First-principles data

Within PET-MAD-S 1.6 (machine-learned potential), a Te_As center (site 3 of 3) in tetragonal Ga7P2As5 (I-4m2) (1 in 10) is found to have a substitution energy of 0.59 eV. MgCeCu2 (P63/mmc) was studied in N12 (remark: doubtful: it includes the strain energy of another functional's geometry), where its formation energy equals -0.06 eV/atom. A Nb_Sb center in rhombohedral Sb2Se2Te (R-3m) (1 in 14) was studied in rVV10, where its substitution energy equals -0.26 eV. A K_Hf center in 1T-hafnium ditelluride (1 in 9) was studied in DFT-PBEsol (remark: doubtful: it includes the strain energy of another functional's geometry), where its substitution energy equals 3.02 eV. A neutral Ge vacancy in Sr4Zn3Ge (Pmm2) (32-atom cell) was studied in DFT-HSE06, where its density of states within about 0.4 eV of the Fermi level equals 0.609 states/eV per atom. orthorhombic GaScMg (Pnma) was studied in DFT-r2SCAN, where its density of states within about 0.4 eV of the Fermi level equals 0.511 states/eV per atom. Within r²SCAN+SOC, the (100) surface of monoclinic NbZrLaN3 (P2_1/m) (11.2 Å film) is found to have a density of states within about 0.2 eV of the Fermi level of 0.385 states/eV per atom. The (001) surface of V4AlSe8 (F-43m) (15.1 Å film) was studied in DFT-r2SCAN, where its calculated band gap equals 0.29 eV. Within BEEF-vdW, the (010) surface of Nb5TiC6 (C2/m) (4.7 Å film) (remark: doubtful: it includes the strain energy of another functional's geometry) is found to have a surface energy of 3.38 J/m2. A V_Pt⁰ center in rhombohedral In4Pd3Pt (R3) (32-atom cell, from the pure elements) was studied in DFT-r2SCAN, where its formation energy equals 1.31 eV. An In_Zr⁰ center (site 2 of 2) in hexagonal InZr3 (P6_3/mmc) (32-atom cell) was studied in DFT-PBEsol (remark: doubtful: the average over energy may be far from the value at the Fermi level itself, and can even change the other way), where its density of states within about 0.4 eV of the Fermi level equals 0.957 states/eV per atom. tetragonal PtRu (P4/nmm) was studied in DFT-PBEsol, where its density of states within about 0.4 eV of the Fermi level equals 0.902 states/eV per atom. Within optB88-vdW, monoclinic Al2PdPt8 (C2/m) is found to have a density of states within about 0.4 eV of the Fermi level of 0.704 states/eV per atom. Within DFT-HSE06, the (101) surface of tetragonal Zn4AgSr5 (P4/mmm) (11.2 Å film) (remark: doubtful: it includes the strain energy of another functional's geometry) is found to have a surface energy of 0.68 J/m2. Within DFT-HSE06, Cl substituting for Te in Pb2SnSe2Te (P-3m1) (1 in 4) is found to have a substitution energy of -0.31 eV. A Zn_La⁰ center in tetragonal ordered LaZn2Ga0.5Al1.5 (P-4m2) (30-atom cell) was studied in DFT-HSE06, where its density of states within about 0.4 eV of the Fermi level equals 0.266 states/eV per atom.